Calculated properties

According to DFT-r2SCAN, the (10-10) surface of Ca2Au3Zn6 (P-62m) (13.2 Å film) has a surface energy per unit area of 0.98 J/m².
At the DFT-HSE06 level, HfZrCoAs (P21/m) shows a density of states N(E) averaged over approximately E_F ± 0.2 eV of 0.475 states/eV per atom.
At the HSE06+D3 level, a 2D form of P2S3 (Pmn21) (2 layers) shows an ionization potential of 6.73 eV.
According to vdW-DF2, the ordered MnCoSi0.5Ge0.5(11-20) surface (P-6m2) (7.9 Å film) has an E_vac − E_F of 4.99 eV.
At the DFT-r2SCAN level, P-site C in BaGaO8P2 (P-3) (1 in 6) shows an a-axis length of 4.908 Å, a c of 7.507 Å, an avg. dopant–NN distance (4 neighbors) of 1.364 Å and a change in average atomic volume of -1.510 %.
At the BLYP level, Pb-site Ni in galena (PbS) (Fm-3m) (1 in 16) (remark: doubtful: it includes the strain energy of another functional's geometry) shows a substitutional energy of 1.81 eV.
At the PBEsol+D3(BJ) level, the ordered Cd0.4Zn0.6S(100) surface (C2) (13.2 Å film) shows an ionization potential of 5.59 eV.
At the r2SCAN+rVV10 level, a 2D form of ordered GeS0.25Se0.75 (Cmc21) (2 layers) (remark: doubtful) shows an ionization potential of 5.06 eV.
At the DFT-r2SCAN level, a neutral B vacancy in B2O6PbZr (R-3) (30-atom cell) shows a total spin moment m_s of the cell of 1 μB and a largest atomic spin magnetic moment of 0.221 μB.
At the DFT-PBEsol level, the Co2Fe3NiPt4(110) surface (Pmm2) (8.6 Å film) shows a mean distance to the closest neighbouring atom of 2.517 Å, a separation of the film's two opposite outermost atomic planes of 6.496 Å and a smallest interatomic separation of 2.440 Å.
According to DFT-PBEsol, a (111) film of TiRh3 (about 13 Å thick, with Co for the outermost Rh) has a mean distance to the closest neighbouring atom of 2.565 Å, an out-of-plane distance between the outermost atoms of 10.64 Å and a shortest interatomic distance between a substituted site and the remainder of the film of 2.522 Å.
At the TM level, the NbP3Ta2(10-10) surface (R32) (9.9 Å film) (remark: doubtful: the average over energy may be far from the value at the Fermi level itself, and can even change the other way) shows a density of states N(E) averaged over approximately E_F ± 0.2 eV of 0.523 states/eV per atom.
At the SevenNet-0 (machine-learned potential) level, the (100) surface of TaCo2Ni (I-4m2) (7.2 Å film) shows a surface energy per unit area of 2.13 J/m².
At the DFT-r2SCAN level, In-site Si in InNZr2 MAX phase (1 in 8) shows a substitutional energy of 0.37 eV.
According to vdW-DF3-opt2, Al3In2PdY3 (P-62m) has a density of states N(E) averaged over approximately E_F ± 0.2 eV of 0.319 states/eV per atom.
At the DFT-r2SCAN level, the Au2Pt(10-10) surface (P-3m1) (12.2 Å film) shows a mean distance to the closest neighbouring atom of 2.774 Å and a smallest interatomic separation of 2.729 Å.
According to DFT-HSE06, the Al2As2InSb(100) surface (I-4m2) (4.2 Å film) has a mean distance to the closest neighbouring atom of 2.487 Å, a separation of the film's two opposite outermost atomic planes of 3.451 Å and a smallest interatomic separation of 2.395 Å.
According to vdW-DF2, the FeRhTi4(110) surface (P4/mmm) (4.2 Å film) (remark: doubtful: it includes the strain energy of another functional's geometry) has a surface energy per unit area of 1.74 J/m².
At the PET-OMAD-S (machine-learned potential) level, La6SbBiAs4 (C2) shows a Hill-averaged shear modulus G_H of 21.55 GPa, a modulus of elasticity (Hill average) of 57.82 GPa, a highest Γ-point phonon frequency of the simulation cell of 156.9 cm-1, a mixing energy relative to La6SbBi5 and La6SbAs5 in the C2/m structure of 8.386 meV/atom, a polycrystalline Poisson's ratio ν (Hill average) of 0.342 and a polycrystalline longitudinal sound velocity of 3.694 km/s.
According to r2SCAN+D3(BJ), ordered Ta0.5Nb0.5Se4I0.5Cl0.5 (P1) has a computed band-gap energy of 0.00 eV.
At the DFT-r2SCAN level, C4CaO4 (I41/amd) shows a computed direct gap E_g,dir of 4.345 eV.
At the rVV10 level, a neutral S vacancy (next to 1 Ta and 2 Zr) in S8TaZr3 (R-3m) (24-atom cell) shows a density of states N(E) averaged over approximately E_F ± 0.4 eV of 0.441 states/eV per atom.
At the SevenNet-l3i5 (machine-learned potential) level, Mn2FeNi (I-4m2) (remark: doubtful: it relaxed to a cell whose proportions differ from the given one's by over 8%) shows a bulk elastic modulus of 178 GPa.
According to DFT-PBEsol, the BaCaZn(110) surface (P4/nmm) (10.9 Å film) has a surface energy per unit area of 0.49 J/m².